DFT results

- MnP-type NiSi (2 -3 5)/(-1 0 -1) asymmetric 104° grain boundary doped with interstitial carbon, 147 sites prescreened with a machine-learned potential, this one at rank 47 from the most stable, 0.79 solute atoms per square nanometre: PBEsol (remark: not checked against measurements; the solute changed the boundary's structure; may depend on the cell's size) segregation energy E_seg referenced to the lowest-energy site in bulk NiSi (negative = favorable) -0.39 eV